[LDA] ordered Ga0.75Al0.25As (P1, no. 1), neutral As-site vacancy (site 4 of 4), 32-atom supercell under +1% (001) biaxial strain ({311} of the parent cubic lattice): computed largest spacing between adjacent energy levels near the Fermi level = 0.459 eV, computed HOMO-LUMO gap = 0.000 eV; vs observed: Ga0.75Al0.25As (alloy, F-43m): band gap 1.81 eV (film, 300 K, direct, reflectivity)
[PBEsol] antifluorite Na2Te(311) surface, 8.7 Å thin film: mean NN distance = 2.934 angstrom, z_max − z_min of the slab's atomic positions = 7.292 angstrom, separation of the closest pair of atoms = 2.834 angstrom
[PET-OMat-S (machine-learned potential)] GeSi5(100) surface (Imm2, no. 44), H-capped slab of thickness 7.8 Å: excess energy per unit surface area vs. the bulk and free H2 molecules = 0.112 J/m^2
[PBE] Pb, (0001) film, about 12 Å thick, with Li for the outermost Pb (remark: doubtful): electronic density of states near the Fermi level (within about 0.2 eV) = 0.637 states/eV per atom
[PBE] chalcopyrite As2MgSi(110) surface (I-42d, no. 122), 4.2 Å thin film: EA = 4.2 eV
[SevenNet-0 (machine-learned potential)] LaSi2NbO8 (I-4m2), (100) surface, 3.5 Å film: specific surface energy = 0.6 J/m^2
[PBE] ClK2PPb(100) surface (Cmmm, no. 65), 9.8 Å thin film: specific surface energy = 0.1 J/m^2
[PBEsol] AlPd4Zn(100) surface (Pmn21, no. 31), 8.1 Å thin film: vacuum work function = 4.7 eV